{"compound": "BMg₃N₃", "space_group": "P4/mmm", "method": "PBEsol", "elastic stiffness c33 [GPa]": 271.4, "elastic stiffness c44 [GPa]": 20.89, "polycrystalline Poisson's ratio ν (Hill average)": 0.313, "vL (polycrystal) [km s⁻¹]": 8.228, "vt (polycrystal) [km s⁻¹]": 4.292, "elastic Debye temperature θD [K]": 649.9}
{"compound": "Ga₂PtRhTi₂", "space_group": "P6̄m2", "method": "PBEsol", "elastic stiffness c33 [GPa]": 240.2, "elastic stiffness c44 [GPa]": 25.78, "Drude plasma energy ħω_p averaged over directions [eV]": 4.811, "ωp (basal plane) [eV]": 3.789, "c-axis Drude plasma frequency [eV]": 6.381, "(ρλ)_avg over directions [10⁻¹⁶ Ω m²]": 10.48}
{"compound": "LaNPdSi", "space_group": "P4/nmm", "method": "PBEsol", "elastic stiffness c33 [GPa]": 295.8, "elastic stiffness c44 [GPa]": 72.15, "polycrystalline Poisson's ratio ν (Hill average)": 0.311, "vL (polycrystal) [km s⁻¹]": 5.591, "vt (polycrystal) [km s⁻¹]": 2.929, "elastic Debye temperature θD [K]": 384.6}
{"compound": "CGaLa₂Ni", "space_group": "P4/mmm", "method": "PBEsol", "elastic stiffness c33 [GPa]": 238.6, "elastic stiffness c44 [GPa]": 34.96, "Drude plasma energy ħω_p averaged over directions [eV]": 3.645, "ωp (basal plane) [eV]": 3.198, "c-axis Drude plasma frequency [eV]": 4.405, "(ρλ)_avg over directions [10⁻¹⁶ Ω m²]": 15.45}
{"compound": "N₄Ta₂VZr", "space_group": "P4mm", "method": "PBEsol", "remark": "not the ground state; doubtful", "elastic stiffness c33 [GPa]": 484.3, "elastic stiffness c44 [GPa]": 77.17, "polycrystalline Poisson's ratio ν (Hill average)": 0.322, "vL (polycrystal) [km s⁻¹]": 6.595, "vt (polycrystal) [km s⁻¹]": 3.380, "elastic Debye temperature θD [K]": 516.4}
{"compound": "Rb4SeTe", "space_group": "R-3m", "method": "PBEsol", "elastic stiffness c33 [GPa]": 21.92, "elastic stiffness c44 [GPa]": 6.79, "polycrystalline Poisson's ratio ν (Hill average)": 0.309, "vL (polycrystal) [km s⁻¹]": 2.590, "vt (polycrystal) [km s⁻¹]": 1.362, "elastic Debye temperature θD [K]": 126.6}
{"compound": "HgTe₅Zn₄", "space_group": "I4̄", "method": "r2SCAN", "elastic stiffness c33 [GPa]": 67.08, "elastic stiffness c44 [GPa]": 30.49, "maximum zone-centre phonon frequency ω_max of the modelled cell [cm⁻¹]": 178.7, "polycrystalline Poisson's ratio ν (Hill average)": 0.296, "vL (polycrystal) [km s⁻¹]": 3.559, "vt (polycrystal) [km s⁻¹]": 1.915}
{"compound": "Ca₂IO₆Sc", "space_group": "R3", "method": "PBEsol", "elastic stiffness c33 [GPa]": 132.4, "elastic stiffness c44 [GPa]": 61.72, "polycrystalline Poisson's ratio ν (Hill average)": 0.316, "vL (polycrystal) [km s⁻¹]": 6.787, "vt (polycrystal) [km s⁻¹]": 3.523, "elastic Debye temperature θD [K]": 498.4}
{"compound": "B3P2N", "space_group": "P3m1", "method": "PBEsol", "elastic stiffness c33 [GPa]": 526.6, "elastic stiffness c44 [GPa]": 152.8, "polycrystalline Poisson's ratio ν (Hill average)": 0.210, "empirical-model Hv [GPa]": 21.53, "vL (polycrystal) [km s⁻¹]": 11.18, "vt (polycrystal) [km s⁻¹]": 6.776}
{"compound": "KLuO2", "space_group": "R3m", "method": "PBEsol", "elastic stiffness c33 [GPa]": 173.6, "elastic stiffness c44 [GPa]": 16.10, "polycrystalline Poisson's ratio ν (Hill average)": 0.295}
{"compound": "RbAgPtF6", "space_group": "P312", "method": "PBEsol", "elastic stiffness c33 [GPa]": 19.27, "elastic stiffness c44 [GPa]": 9.72, "polycrystalline Poisson's ratio ν (Hill average)": 0.350, "vL (polycrystal) [km s⁻¹]": 2.586, "vt (polycrystal) [km s⁻¹]": 1.242, "elastic Debye temperature θD [K]": 155.1}
{"compound": "Ru₅Si₄Ti", "space_group": "P4/mmm", "method": "PBEsol", "elastic stiffness c33 [GPa]": 489.6, "elastic stiffness c44 [GPa]": 83.98, "polycrystalline Poisson's ratio ν (Hill average)": 0.312, "vL (polycrystal) [km s⁻¹]": 6.942, "vt (polycrystal) [km s⁻¹]": 3.628, "elastic Debye temperature θD [K]": 518.1}
{"compound": "COTi₂", "space_group": "I4₁/amd", "method": "PBEsol", "elastic stiffness c33 [GPa]": 429.7, "elastic stiffness c44 [GPa]": 139.8, "polycrystalline Poisson's ratio ν (Hill average)": 0.221, "vL (polycrystal) [km s⁻¹]": 9.418, "vt (polycrystal) [km s⁻¹]": 5.638, "elastic Debye temperature θD [K]": 869.9}
{"compound": "LaRhNiGa2", "space_group": "I-4m2", "method": "PBEsol", "elastic stiffness c33 [GPa]": 144.1, "elastic stiffness c44 [GPa]": 51.43, "Drude plasma energy ħω_p averaged over directions [eV]": 4.420, "ωp (basal plane) [eV]": 3.521, "c-axis Drude plasma frequency [eV]": 5.815, "(ρλ)_avg over directions [10⁻¹⁶ Ω m²]": 12.29}
{"compound": "Al₂CaO₈Si₂", "space_group": "P3̄", "method": "PBEsol", "elastic stiffness c33 [GPa]": 159.4, "elastic stiffness c44 [GPa]": 35.96, "polycrystalline Poisson's ratio ν (Hill average)": 0.305, "vL (polycrystal) [km s⁻¹]": 7.710, "vt (polycrystal) [km s⁻¹]": 4.085, "elastic Debye temperature θD [K]": 580.2, "experiment": "Al2CaO8Si2 (Ca-feldspar, P-1): Poisson's ratio 0.303, transverse speed of sound 3.75 km/s; Al2CaO8Si2 (P-1): Debye temperature 546 K (298 K, from elastic constants); Al2CaO8Si2 (anorthite, P-1): longitudinal speed of sound 7.21 km/s"}
{"compound": "Ba₂NRuZn", "space_group": "P4/mmm", "method": "r2SCAN", "elastic stiffness c33 [GPa]": 270.1, "elastic stiffness c44 [GPa]": 20.47, "polycrystalline Poisson's ratio ν (Hill average)": 0.286, "vL (polycrystal) [km s⁻¹]": 4.069, "vt (polycrystal) [km s⁻¹]": 2.228, "elastic Debye temperature θD [K]": 252.2}
{"compound": "AlCo₂La₂Si", "space_group": "P4mm", "method": "PBEsol", "elastic stiffness c33 [GPa]": 72.72, "elastic stiffness c44 [GPa]": 21.58, "polycrystalline Poisson's ratio ν (Hill average)": 0.268, "vL (polycrystal) [km s⁻¹]": 4.166, "vt (polycrystal) [km s⁻¹]": 2.345, "elastic Debye temperature θD [K]": 287.2}
{"compound": "SrPdGa", "space_group": "P-6m2", "method": "PBEsol", "elastic stiffness c33 [GPa]": 53.97, "elastic stiffness c44 [GPa]": 22.60, "Drude plasma energy ħω_p averaged over directions [eV]": 5.471, "ωp (basal plane) [eV]": 6.017, "c-axis Drude plasma frequency [eV]": 4.170, "(ρλ)_avg over directions [10⁻¹⁶ Ω m²]": 11.39}
{"compound": "Br₆CaLaNa", "space_group": "P3", "method": "PBEsol", "elastic stiffness c33 [GPa]": 48.57, "elastic stiffness c44 [GPa]": 21.60, "polycrystalline Poisson's ratio ν (Hill average)": 0.313, "vL (polycrystal) [km s⁻¹]": 3.458, "vt (polycrystal) [km s⁻¹]": 1.804, "elastic Debye temperature θD [K]": 200.0}
{"compound": "Ge₂MgPdSr", "space_group": "I4̄m2", "method": "PBEsol", "elastic stiffness c33 [GPa]": 140.2, "elastic stiffness c44 [GPa]": 49.55, "polycrystalline Poisson's ratio ν (Hill average)": 0.253, "vL (polycrystal) [km s⁻¹]": 4.680, "vt (polycrystal) [km s⁻¹]": 2.690, "elastic Debye temperature θD [K]": 326.0}
{"compound": "Ni3InSn2", "space_group": "P6/mmm", "method": "vdW-DF-cx", "elastic stiffness c33 [GPa]": 242.1, "elastic stiffness c44 [GPa]": 52.82, "polycrystalline Poisson's ratio ν (Hill average)": 0.298, "vL (polycrystal) [km s⁻¹]": 4.749, "vt (polycrystal) [km s⁻¹]": 2.548, "elastic Debye temperature θD [K]": 327.6}
{"compound": "LaIrGa5", "space_group": "P4/mmm", "method": "HSE03", "elastic stiffness c33 [GPa]": 171.1, "elastic stiffness c44 [GPa]": 55.33, "polycrystalline Poisson's ratio ν (Hill average)": 0.238, "vL (polycrystal) [km s⁻¹]": 4.517, "vt (polycrystal) [km s⁻¹]": 2.650, "elastic Debye temperature θD [K]": 324.5}
{"compound": "SrAuGa3", "space_group": "I4mm", "method": "PBEsol", "elastic stiffness c33 [GPa]": 113.8, "elastic stiffness c44 [GPa]": 34.69, "Drude plasma energy ħω_p averaged over directions [eV]": 5.832, "ωp (basal plane) [eV]": 6.064, "c-axis Drude plasma frequency [eV]": 5.338, "(ρλ)_avg over directions [10⁻¹⁶ Ω m²]": 12.97}
{"compound": "Al₂Si₂Ti", "space_group": "P3̄m1", "method": "PBEsol", "elastic stiffness c33 [GPa]": 162.8, "elastic stiffness c44 [GPa]": 61.96, "Drude plasma energy ħω_p averaged over directions [eV]": 2.051, "ωp (basal plane) [eV]": 2.326, "c-axis Drude plasma frequency [eV]": 1.343, "(ρλ)_avg over directions [10⁻¹⁶ Ω m²]": 47.05}
{"compound": "Ca2LaBiO6", "space_group": "R-3", "method": "PBEsol", "elastic stiffness c33 [GPa]": 152.8, "elastic stiffness c44 [GPa]": 55.59, "polycrystalline Poisson's ratio ν (Hill average)": 0.285, "vL (polycrystal) [km s⁻¹]": 5.705, "vt (polycrystal) [km s⁻¹]": 3.127, "elastic Debye temperature θD [K]": 418.5}
{"compound": "CaTaIr2Al", "space_group": "I-4m2", "method": "HSE12s", "elastic stiffness c33 [GPa]": 235.8, "elastic stiffness c44 [GPa]": 33.35, "polycrystalline Poisson's ratio ν (Hill average)": 0.367, "vL (polycrystal) [km s⁻¹]": 4.329, "vt (polycrystal) [km s⁻¹]": 1.981, "elastic Debye temperature θD [K]": 248.6}
{"compound": "Ag₅In", "space_group": "P6̄2m", "method": "PBEsol", "elastic stiffness c33 [GPa]": 179.1, "elastic stiffness c44 [GPa]": 24.60, "Drude plasma energy ħω_p averaged over directions [eV]": 7.615, "ωp (basal plane) [eV]": 7.070, "c-axis Drude plasma frequency [eV]": 8.600, "(ρλ)_avg over directions [10⁻¹⁶ Ω m²]": 10.69}
{"compound": "AlMg₂Zr₂", "space_group": "I4/mmm", "method": "PBEsol", "elastic stiffness c33 [GPa]": 114.0, "elastic stiffness c44 [GPa]": 61.05, "polycrystalline Poisson's ratio ν (Hill average)": 0.267, "vL (polycrystal) [km s⁻¹]": 5.410, "vt (polycrystal) [km s⁻¹]": 3.052, "elastic Debye temperature θD [K]": 368.5}
{"compound": "BaAg2Se2", "space_group": "I4/mmm", "method": "PBEsol", "elastic stiffness c33 [GPa]": 90.18, "elastic stiffness c44 [GPa]": 17.50, "polycrystalline Poisson's ratio ν (Hill average)": 0.328, "vL (polycrystal) [km s⁻¹]": 3.491, "vt (polycrystal) [km s⁻¹]": 1.766, "elastic Debye temperature θD [K]": 205.0}
{"compound": "Pd5SnSe2", "space_group": "I4/mmm", "method": "HSE06+D3(BJ)", "elastic stiffness c33 [GPa]": 91.73, "elastic stiffness c44 [GPa]": 54.51, "polycrystalline Poisson's ratio ν (Hill average)": 0.279}
{"compound": "CdLuZnZr", "space_group": "I4/mmm", "method": "HSE12s", "elastic stiffness c33 [GPa]": 94.41, "elastic stiffness c44 [GPa]": 62.68, "polycrystalline Poisson's ratio ν (Hill average)": 0.333, "vL (polycrystal) [km s⁻¹]": 3.785, "vt (polycrystal) [km s⁻¹]": 1.896, "elastic Debye temperature θD [K]": 226.7}
{"compound": "Sr2Co2GaGe", "space_group": "P4mm", "method": "HSE06", "remark": "doubtful: a missing or small moment may come from starting with too little spin, or none", "elastic stiffness c33 [GPa]": 20.82, "elastic stiffness c44 [GPa]": 17.14}